{"compound": "CaCu₂Al₃", "space_group": "P6/mmm", "method": "DFT (r2SCAN)", "average volume per atom [Å3/atom]": 16.9}
{"compound": "Mg2ZnCdS4", "space_group": "Cm", "method": "DFT (PBEsol)", "longitudinal sound velocity v_l (polycrystalline) [km/s]": 5.227, "v_t (polycrystal) [km/s]": 2.490, "θ_D from elastic constants [K]": 296.8}